Simulation summary

Within transition-state theory on rev-vdW-DF2//r²SCAN+rVV10, the reaction [C6H7N]* + MoCl5 → [C6H7N]·MoCl5 at a full inhibitor layer of aniline (bound by aniline → C6H6N* + H*; 1.7 per nm²) on unpassivated a-HfO<sub>2</sub> slab without adsorbates (1.19 nm² cell, gas at 10 Pa) (remark: not checked against measurements; one patch of a glass that a learned potential made; with estimated vibrations) is found to have a log10 of the net rate per site in s⁻¹, ignoring competing reactions (250 °C) of -8.6, a log10 of the net rate per site in s⁻¹, ignoring competing reactions (400 °C) of -2.2 and a log10 of the net rate per site in s⁻¹, ignoring competing reactions (550 °C) of 0.0.
Within harmonic transition-state theory on rev-vdW-DF2, the bond scission of adsorbed CH<sub>3</sub>NH that gives CH<sub>3</sub>N* and H* on nickel (111) (remark: this method missed its lab check on barriers) is found to have a log10 of the forward rate constant in s⁻¹ (200 °C) of 8.9, a log10 of the forward rate constant in s⁻¹ (300 °C) of 9.7, a log10 of the forward rate constant in s⁻¹ (400 °C) of 10.3 and a log10 of the backward rate constant in s⁻¹ (300 °C, per site at unit coverages) of 3.7.
An O atom (in CH3O3S; bonded to S; accepting an H bond from O) of the adsorbed product of the step OH* + MeSO3H → O3SMe* + H2O on hydroxylated hexagonal La2O3(0001), with 10.0 OH per nm² (coverage 0.83 per nm²) was studied in r²SCAN ΔSCF on r²SCAN+rVV10 geometries (remark: its lab check passed, but had no case like this; one of several forms of this termination; the surface is metastable, as it has a lower form; the product may have lower forms; a little less sure, as it converged slowly), where its core-level O 1s binding energy (from the vacuum level of the adsorbate-free surface, calibrated to one measured line) equals 536.11 eV.
wurtzite Al0.67Sc0.33N with Gd on 2.08% of the cation sites (stress-free, one quasi-random Al31Sc16GdN48 cell, lowest unconstrained path found for polarization reversal in 48 formula units) was studied in PBEsol (remark: not checked against measurements), where its switching barrier equals 63.5 meV per formula unit.
F<sub>2</sub> adsorbed on a freestanding graphene sheet (coverage 0.77 per nm², intact) was studied in rev-vdW-DF2//r²SCAN+rVV10 (remark: not checked against measurements; at best metastable, as a reacted form is lower in r2SCAN+rVV10), where its adsorption energy (negative if bound) equals -0.43 eV.
The removal of one surface atom as AlH3(g) on H-covered RuAl(110) at a coverage of 16.0 H atoms/nm², starting from the clean surface (1.00 nm² cell) was studied in RPBE//r²SCAN+rVV10 (remark: not checked against measurements; an upper bound; r2SCAN+rVV10's magnetism here may be an artefact), where its removal energy (at the easiest site found, with any ligands taken from the surface) equals 5.47 eV.
Within r²SCAN ΔSCF on r²SCAN+rVV10 geometries, a surface Mg atom (bonded to 5 O, and to N of the adsorbate; level with the adsorbate-free surface's top heavy atom) beside intact adsorbed trisilylamine on bare MgO(100) (coverage 0.71 per nm²) (remark: its lab check passed, but had no case like this; at best metastable, as a reacted form is lower) is found to have a core-level Mg 2p3/2 binding-energy shift (relative to the substrate's own line) of 0.62 eV, an initial-state part of the Mg 2p3/2 shift (relative to the substrate's own line) of 0.53 eV and a final-state (screening) part of the Mg 2p3/2 shift (relative to the substrate's own line) of 0.09 eV.
Within PBEsol on r²SCAN geometries, amorphous Ti<sub>47</sub>N<sub>33</sub>O<sub>20</sub> with one Ti atom replaced by Mo (mean over sites) (remark: not checked against measurements; a learned potential made the glass; the electronic state varies in some hops; sites were chosen for an easy hop of the host's atom) is found to have a barrier to hop into a neighbouring Ti vacancy of 1.67 eV and an activation energy of the vacancy hop relative to Ti's own (barrier difference less binding) of 0.76 eV.
Within HSE06-D3(BJ)//r²SCAN+rVV10, the reaction Hf-O-H* + Hf(NMe2)4 → Hf-O-Hf(NMe2)3* + HNMe2 (next cycle's ligand exchange; following O-H* + HfCl4 → O-HfCl3* + HCl and then O-HfCl3* + H2O → O-HfCl2(OH)* + HCl and then O-HfCl2(OH)* + H2O → O-HfCl(OH)2* + HCl and then O-HfCl(OH)2* + H2O → O-Hf(OH)3* + HCl; the grafted Hf is bonded to one O and one OH of the surface) on α-cristobalite SiO<sub>2</sub>(101) with 4.9 Q3 silanols (single Si-OH) per nm² (1.63 nm² cell) (remark: not checked against measurements; other bonds change too) is found to have a reaction energy (from the separated reactants to the separated products) of -1.54 eV, a reaction energy (from the separated reactants to the adsorbed products, before desorption) of -2.86 eV and a desorption energy of the gaseous product of 1.32 eV.
interstitial F at the coherent interface of C54 TiSi2(001) with O-terminated α-quartz SiO2(0001) (one solute atom per 0.59 nm², matched at 1:1 surface cells, rotated by 0.1°, SiO2 strained by -2.9% and -3.4%, with a the shortest axis and c the longest) was studied in PBEsol (remark: the same calculation in r2SCAN missed its lab check; an idealized interface, with no sites tried inside the SiO2; the conductor would break within itself first; the fracture surfaces are metastable; the bare oxygen-rich face may have a lower form), where its Rice-Wang change in the work of separation per solute atom (negative if embrittling) (solute on the TiSi2 fracture surface) equals -1.24 eV.
the gas-phase dissociative electron attachment e⁻ + Mo(allyl) → Mo⁻ + allyl was studied in CCSD(T)//ωB97X-D3(BJ) (remark: not checked against measurements), where its thermochemical threshold energy at 0 K equals 1.12 eV.
One impact of a neutral 25 eV Ar atom on dimerized Si(100) (2×1) with a single F chemisorbed on every dimer atom (incident along the normal, aimed at a point 0.1 Å from the highest Si atom, on a line that passes 0.59 Å from F 1.5 Å above the top and 0.10 Å from Si at the top, slab at 0 K, depths below the host's highest atom, negative above it) was studied in r²SCAN molecular dynamics (remark: one trajectory, not a mean), where its kinetic energy of the slab (at 42.2 fs) equals 15.54 eV, its kinetic energy of the slab (at 61.6 fs) equals 15.57 eV, its kinetic energy of the slab (at 103.5 fs) equals 11.11 eV, its kinetic energy of the slab (at 146.3 fs) equals 5.20 eV, its kinetic energy of the slab (at 215.3 fs) equals 6.40 eV and its kinetic energy of the slab (at 247.4 fs) equals 8.39 eV.
Within RPBE//rev-vdW-DF2, MoF<sub>5</sub>(ads) on β-Mo<sub>2</sub>N(001) (Mo/N-term.) (remark: the same calculation in rev-vdW-DF2 missed its lab check on binding energies) is found to have a harmonic free energy of adsorption at 10 Pa (200 °C) of -2.38 eV, a harmonic free energy of adsorption at 10 Pa (300 °C) of -2.06 eV and a harmonic free energy of adsorption at 10 Pa (400 °C) of -1.74 eV.
Within optB88-vdW//rev-vdW-DF2, the decomposition SiCl<sub>2</sub>I* → SiClI* + Cl* over Si-terminated PtSi(011), indexed with b < a < c (remark: the same calculation in rev-vdW-DF2 missed its lab check) is found to have an activation barrier from the adsorbed reactant of 0.37 eV.
Within r²SCAN-D4//ωB97X-D3(BJ), gaseous Mo(allyl) (name: (allyl)molybdenum) (remark: not checked against measurements; a ground state's spin is unsure) is found to have an adiabatic electron affinity of 0.67 eV and an anion vertical detachment energy of 0.64 eV.
Within r²SCAN-D4//ωB97X-D3(BJ), gaseous Mo(CO)(CNMe)⁻ (doublet, anion of: carbonyl(methyl isocyanide)molybdenum) is found to have an electronic energy of the quartet relative to the doublet of 0.37 eV.
a perovskite SrHfO<sub>3</sub> supercell of 8 formula units with 1 Sr removed and 2 H added interstitially (lowest arrangement found, stress-free, space group Pm, pseudocubic axes a ≤ b ≤ c) was studied in LDA (remark: not checked against measurements; includes local shifts around the defects), where its mean polar displacement of Hf along a equals 0.050 Å, its mean polar displacement of Hf along b equals 0.000 Å, its mean polar displacement of Hf along c equals 0.013 Å and its ionic polarization from formal charges equals 6.8 μC/cm².
Within RPBE at r²SCAN's lattice, N on O's site next to N on O's site in monoclinic ZrO2 (P21/c) (charge +4, at a 3-fold site of O, C1 symmetry, local vibrational mode: the only one, mainly a stretch of N-N) (remark: its lab check passed, but had no case like this) is found to have a harmonic wavenumber of 2171 cm-1.
A C atom (in C2H5Zn; bonded to 3 H and C) of the adsorbed product of the step ZnEt2 → ZnEt* + Et* on clean Rh(111) (coverage 1.01 per nm²) was studied in RPBE ΔSCF on r²SCAN+rVV10 geometries (remark: not checked against measurements; the product may have lower forms), where its core-level C 1s binding-energy shift (relative to C bonded to 3 H and C in gaseous ZnEt2, after adding the adsorbate-free surface's work function) equals -1.31 eV.
Within transition-state theory with Eckart tunneling on r²SCAN-D4//ωB97X-D3(BJ), the gas-phase reaction Hf(CH3)2Cp2 + cyclo[NHSiH2NHSiH2] → Hf(NHSiH2NHSiH2CH3)(CH3)Cp2 (second reactant: a molecular model of a silazane ring of two Si; surface modeled: silicon nitride) (remark: not checked against measurements; a structure keeps a stray imaginary mode) is found to have a log10 of the rate constant in cm³ molecule⁻¹ s⁻¹ (100 °C, high-pressure limit) of -25.3, a log10 of the rate constant in cm³ molecule⁻¹ s⁻¹ (200 °C, high-pressure limit) of -23.6, a log10 of the rate constant in cm³ molecule⁻¹ s⁻¹ (300 °C, high-pressure limit) of -22.5 and a log10 of the rate constant in cm³ molecule⁻¹ s⁻¹ (400 °C, high-pressure limit) of -21.7.
Within RPBE//rev-vdW-DF2, the reaction Hdmap* → dmap* + H* on Ni/Si-terminated NiSi(111) (Hdmap: 1-dimethylamino-2-propanol, dmap: 1-dimethylamino-2-propoxide) (remark: not checked against measurements) is found to have a reaction energy (each species adsorbed separately) of -1.21 eV.
Be-alloyed rock-salt MgO containing 4 Be in place of Mg per 16 formula units (one quasi-random cell, (001) film at -2% biaxial strain, space group P1, pseudocubic axes a ≤ b) was studied in r²SCAN+rVV10 (remark: not checked against measurements), where its lattice constant a equals 4.060 Å, its lattice constant b equals 4.068 Å, its lattice constant c equals 4.239 Å, its volume per formula unit equals 17.48 Å³ and its largest deviation of a cell angle from 90° equals 1.5 degrees.
the gas-phase dissociation ZnH(iPr) → Zn(iPr) + H was studied in ωB97M-V//ωB97X-D3(BJ) (remark: not checked against measurements), where its bond dissociation energy at 0 K equals 3.28 eV.
Within PBE0-D3(BJ), the gas-phase reaction Ni(tfac)2 → Ni(tfac) + tfac (tfac: trifluoroacetylacetonato) (remark: a ground state's spin is unsure) is found to have a Ni-O distance to the leaving ligand in the reactant of 1.859 Å, a total Wiberg-Mayer bond order to the leaving ligand of 0.73, a Bader charge on the leaving ligand in the reactant of -0.60 e and an electronic dissociation energy to unrelaxed fragments of 448 kJ/mol.
the AlH3 + RhCl3 → AlH3Cl + RhCl2 reaction with all species adsorbed on Al/Rh-terminated RhAl(110) was studied in optB88-vdW//rev-vdW-DF2 (remark: this method puts whole depositions too far uphill), where its reaction energy (each species adsorbed separately) equals -1.21 eV.
Within harmonic transition-state theory on rev-vdW-DF2, the reaction Ti(CH2)* → Ti* + CH2* on Si-terminated C54-TiSi2(111) (remark: this method missed its lab check on barriers; the saddle has no imaginary mode on a rigid slab) is found to have a log10 of the forward rate constant in s⁻¹ (200 °C) of 3.8, a log10 of the forward rate constant in s⁻¹ (300 °C) of 5.4, a log10 of the forward rate constant in s⁻¹ (400 °C) of 6.5 and a log10 of the backward rate constant in s⁻¹ (300 °C, per site at unit coverages) of 8.0.
Within harmonic transition-state theory on optB88-vdW//rev-vdW-DF2, the reaction Al(CH3)3* + TaCl5* → Al(CH3)3Cl* + TaCl4* on Al-terminated Al3Ta(110) (remark: the same calculation in rev-vdW-DF2 missed its lab check on barriers; further bonds break past the saddle) is found to have a log10 of the forward rate constant in s⁻¹ (200 °C, per site at unit coverages) of 6.2, a log10 of the forward rate constant in s⁻¹ (300 °C, per site at unit coverages) of 7.1 and a log10 of the forward rate constant in s⁻¹ (400 °C, per site at unit coverages) of 7.8.
In on Al's site in α-Al2O3 (R-3c) (charge -1, spin 1/2, about C3 symmetry, nucleus: Al with 6 O at 1.85 to 1.99 Å, 4.84 Å from the atom with the most spin, mean of 3 alike) was studied in PBEsol on HSE06 geometries (remark: this charge is never the stable one; the isotropic part lacks core polarization), where its isotropic ²⁷Al hyperfine coupling a equals 18.1 MHz and its axial ²⁷Al hyperfine coupling b (A∥ = a + 2b) equals 0.29 MHz.
an isolated neutral In–Te atom pair (lowest electronic state found, classical scattering by the repulsive part of the potential, by centre-of-mass energy) was studied in scalar-relativistic ωB97M-V (remark: not checked against measurements), where its momentum-transfer cross section (at 100 eV) equals 5.54 Å², its momentum-transfer cross section (at 300 eV) equals 3.63 Å², its momentum-transfer cross section (at 1000 eV) equals 2.07 Å² and its momentum-transfer cross section (at 3000 eV) equals 1.12 Å².
The model's 22 Hf atoms bonded to seven O in the amorphous HfO2 in a stack of a-HfO<sub>2</sub>-coated MoS<sub>2</sub> monolayer was studied in PBEsol on HSE06+D3(BJ) geometries (remark: atoms' shifts narrowly missed their lab check; one small model of the interface; the frozen core made Hf's shifts 21% too large in test molecules), where its mean initial-state Hf 4f binding-energy shift (relative to the mean line inside the amorphous HfO2) equals 0.05 eV, its lowest initial-state Hf 4f binding-energy shift (relative to the mean line inside the amorphous HfO2) equals -0.45 eV and its highest initial-state Hf 4f binding-energy shift (relative to the mean line inside the amorphous HfO2) equals 0.49 eV.
Within RPBE on r²SCAN+rVV10 geometries, single Mo atom on free-standing ML 1T-TiS<sub>2</sub> with a top-bottom S vacancy pair at the shortest possible separation (remark: not checked against measurements; the empty opening is metastable; assumes that the spin changes freely; a lower state that displaces an atom of the sheet isn't counted) is found to have a barrier to pass through the sheet from its deepest site of 1.73 eV.
decomposition of adsorbed CHCCHCHCHC to adsorbed CCHCHCHC and adsorbed CH on the Ir(111) surface was studied in harmonic transition-state theory on RPBE//rev-vdW-DF2, where its log10 of the forward rate constant in s⁻¹ (200 °C) equals 6.8, its log10 of the forward rate constant in s⁻¹ (300 °C) equals 8.1, its log10 of the forward rate constant in s⁻¹ (400 °C) equals 9.0 and its log10 of the backward rate constant in s⁻¹ (300 °C, per site at unit coverages) equals 1.0.